Computed values

compound & space group & case & functional & result & experimental value \\
\hline
Au₁₅Pd₂Sr₂ & R-3m, no. 166 & - & r2SCAN & calculated density 14.90 g/cm3; decomposition energy ΔE_d (compound minus competing phases) 24 meV atom⁻¹; cohesive energy 3.61 eV atom⁻¹; total DOS at the Fermi energy 0.30 per eV per atom & - \\
orthorhombic InS & - & - & DD-r²SCANH with spin-orbit coupling & DD-r2SCANH minimum direct gap minus fundamental gap 0.60 eV & - \\
Ni₆GeSb & P-6m2, no. 187 & - & r2SCAN & shear modulus G 71 GPa; Young's modulus (Y) 191 GPa & - \\
CrZrO4 & I41/a & - & r²SCAN+U & volume 10.5 Å3/atom & - \\
Li3Cd & I4/mmm & - & r2SCAN & formation energy per atom -0.17 eV atom⁻¹ & - \\
HgCu₄Sc & F-43m, no. 216 & - & PBEsol & bulk modulus 136 GPa & - \\
Nb₂LaGe₂ & I4/mmm, no. 139 & - & PBEsol & net magnetization 0.00 μB/atom & - \\
Al₆Ba₅O₁₄ & Cmc2₁, no. 36 & temperature: 300 & Boltzmann equation in PBEsol & average phonon thermal conductivity at 300 K from Boltzmann transport with the PBEsol functional 2.51 W/mK; lowest directional κ_L at 300 K from the PBEsol phonon Boltzmann transport equation 2.12 W/mK; ratio of κ_ph in the most conductive direction to that in the least conductive (300 K, Boltzmann equation, PBEsol) 1.36; mean frequency-normalised phonon broadening at 300 K from Boltzmann transport with the PBEsol functional 1.95 %; relative contribution of phonon coherences to the lattice thermal conductivity at 300 K (BTE, PBEsol) 21.16 % & - \\
Co₂CaO₄ & Pnma, no. 62 & temperature: 300 & Boltzmann equation in PBEsol & average phonon thermal conductivity at 300 K from Boltzmann transport with the PBEsol functional 23.08 W/mK; lowest directional κ_L at 300 K from the PBEsol phonon Boltzmann transport equation 14.51 W/mK; ratio of κ_ph in the most conductive direction to that in the least conductive (300 K, Boltzmann equation, PBEsol) 2.71; mean frequency-normalised phonon broadening at 300 K from Boltzmann transport with the PBEsol functional 0.72 %; relative contribution of phonon coherences to the lattice thermal conductivity at 300 K (BTE, PBEsol) 2.27 % & - \\
Ti₈C₄N₃ & C2/m, no. 12 & - & r2SCAN & net magnetization 0.00 μB/atom & - \\
Ga₅CuO₈ & F-43m, no. 216 & - & r²SCAN+U & net magnetization 0.00 μB/atom & - \\
GaSiTe & R-3m & - & HSE06 & computed minimum vertical gap between the valence and conduction bands 1.62 eV & - \\
InV₈C₄ & C2/m, no. 12 & - & r2SCAN & formation energy per atom -0.51 eV atom⁻¹ & - \\
TiAl₄O₈ & C2/m, no. 12 & - & r²SCAN, from the elastic constants & longitudinal sound velocity v_l (polycrystalline average) 9.55 km s⁻¹; polycrystalline transverse sound velocity 5.40 km s⁻¹; Debye characteristic temperature from elastic data 816 K & - \\
ScGe₂ & Cmcm, no. 63 & compare: mixture & PBEsol & V_PBEsol 17.78 Å3/atom; PBEsol formation enthalpy ΔH_f at 0 K -0.658 eV atom⁻¹ & - \\
rock-salt TaC & Fm-3m & - & r2SCAN & bulk modulus 341 GPa & bulk modulus = 330 GPa \\